Calculated properties

crystal; space group; case; method; ²⁷Al nuclear quadrupole coupling constant (NQCC) [MHz]; spin-up minus spin-down electron count in the atom's Voronoi cell [electrons]
α-Al₂O₃; R3̄c, rhombohedral; Al-site Sc (Sc_Al), charge -1, spin 1/2, about C1 symmetry, nucleus: Al with 6 O at 1.84 to 2.00 Å, 2.85 Å from the atom with the most spin; PBEsol on HSE06 geometries; 2.17; 0.005